SiH3 adsorbed on Ru(10-15) precovered with 8.9 O per nm², 1.35 nm² cell by r²SCAN+rVV10//rev-vdW-DF2 (remark: the same calculation in rev-vdW-DF2 missed its lab check on clean surfaces; the layer rearranges into a higher form than its reference, and a lower one may exist; an adsorbed state may be short-lived; the search may have missed a lower arrangement of the layer) => change in adsorption energy from the clean surface (positive if weaker) 0.55 eV